| Formula | Symmetry | System | Method | Remark | Energy of formation [eV per atom] |
|---|---|---|---|---|---|
| Hg2NbF6 | P-31m, no. 162 | - | DFT-HSE06 | doubtful: it includes the strain energy of another functional's geometry | -2.5 |
| Sc2Zr3Zn2 | R3m, no. 160 | - | DFT-r2SCAN | - | -0.2 |
| CoI3 | R-3, no. 148 | sheet, 1 layer | DFT (LDA) | doubtful: it includes the strain energy of another functional's geometry | -0.5 |
| Ti4CO5 | C2/m, no. 12 | - | DFT-r2SCAN | - | -2.8 |
| Cr2Ag2SbS6 | C2/m, no. 12 | - | DFT-HSE06 | - | -0.6 |
| Hf2TiVTa4Ge4 | Amm2, no. 38 | - | BEEF-vdW | - | -0.4 |
| RuRh2 | I4/mmm, no. 139 | - | DFT-r2SCAN | - | 0.0 |
| Ca6Mg2N | Fm-3m, no. 225 | - | OFR2 | doubtful: it includes the strain energy of another functional's geometry | -0.3 |
| Pt2Fe3Si2 | C2/m, no. 12 | - | r2SCAN+rVV10 | doubtful: it includes the strain energy of another functional's geometry | -0.3 |
| Fe2Ge8As3P5 | P1, no. 1 | - | DFT-r2SCAN | - | -0.1 |
| CaV3O8 | C2/m, no. 12 | - | r2SCAN+rVV10 | - | -2.8 |
| CoPt2Ni4 | C2/m, no. 12 | - | DFT-PBEsol | - | 0.0 |
| CaCoNi2Ga4 | R-3m, no. 166 | - | DFT-PBEsol | - | -0.4 |
| In2AsPS6 | Imm2 | - | DFT-PBEsol | - | -0.1 |
| AgAlSe2 | Pna21, no. 33 | - | DFT-PBEsol | - | -0.6 |
| Co4Ag5Cu3 | P3m1 | - | optB88-vdW | doubtful: it includes the strain energy of another functional's geometry | 0.2 |
| Ca4IrZn | C2/c, no. 15 | - | MACE-MPA-0 (machine-learned potential) | - | -0.3 |
| YZr2Zn | P4mm | - | PET-OMat-S (machine-learned potential) | - | -0.1 |
| MgHf5Ni6 | Immm, no. 71 | - | TM | doubtful: it includes the strain energy of another functional's geometry | -0.4 |
| LaPd4Al2 | I4/mmm, no. 139 | - | DFT-HSE06 | doubtful: it includes the strain energy of another functional's geometry | -1.0 |
| Hf4PtS10 | C2/m | sheet, 1 layer | vdW-DF-C09 | doubtful: it includes the strain energy of another functional's geometry | -1.4 |
| Lu3NiPd2Pb3 | P-6, no. 174 | - | DFT-r2SCAN | - | -0.6 |
| Mg2GeSi2O8 | C2/m | - | r2SCAN+D3(BJ) | doubtful: it includes the strain energy of another functional's geometry | -2.7 |
| Hf4Pt4AlInSb2 | I-4, no. 82 | - | DFT-r2SCAN | - | -1.1 |
| Pd3ZnIn2 | P4/mmm, no. 123 | - | DFT-PBEsol | - | -0.5 |
| Ag3CuIn | Pnma, no. 62 | - | vdW-DF2 | doubtful: it includes the strain energy of another functional's geometry | 0.2 |
| Sr3PtIn3Sn2 | P-62m, no. 189 | - | DFT-PBEsol | - | -0.6 |
| BeZn3S2Se2 | R3m, no. 160 | - | DFT-HSE06 | - | -0.9 |
| Cd2GeSiP4 | I-4, no. 82 | - | MACE-MPA-0+D3(BJ) (machine-learned potential) | - | -0.1 |
| SnZnSeTe | P63mc | - | r2SCAN+rVV10 | - | -0.4 |
| CaPdCd | Pnma, no. 62 | - | PET-OMat-S (machine-learned potential) | - | -0.6 |
| In4GaP5 | I-4, no. 82 | - | DFT-PBEsol | - | -0.2 |